Calculated properties

crystal	symmetry	system	method	remark	result
FeRh₂Ge	-	(100) slab, thickness: approx. 8 Å, indexing: ordered cell, substitution: Co for outermost Fe	HSE12	-	total magnetic moment per atom 0.96 μB/atom
CdBr₂	-	two-dimensional (2D) nanosheet	PBEsol	-	valence band maximum below the vacuum level 7.18 eV
PdAu₆Sn	P-6m2	neutral antisite Pd on the Au sublattice (Pd_Au) (site 2 of 2), relative to the pure elements, supercell of 24 atoms	r²SCAN+SOC	doubtful: it includes the strain energy of another functional's geometry	E_form -0.43 eV
Mg₂Cu	Fddd	(010) face, d_slab = 6.7 Å	r2SCAN	-	work function φ 3.76 eV